Calculated properties

Ge3 Y1 (No. 63) by LDA => volume 19 Å³ per atom